Compound & Symmetry & Case & Functional & Remark & Result \\
\hline
La5Si2Sb & Fmmm & Ge substituting for Si, 1 in 8 & HSE06 & doubtful: this method may have relaxed the cell to another structure than the given one & substitutional energy -0.44 eV \\
VTi2Ge6 & C222, no. 21 & - & r2SCAN & - & average DOS within approximately ±0.4 eV of the Fermi level 0.392 states/eV per atom \\
MgO2 & Pa-3 & Pb substituting for Mg, 1 in 16 & r2SCAN & - & substitutional energy 5.39 eV \\
AuMnO3 & P2_1/m, no. 11 & (100) facet, 4.4 Å thick film & r2SCAN & not the ground state & net spin moment 0.80 Bohr magnetons per atom \\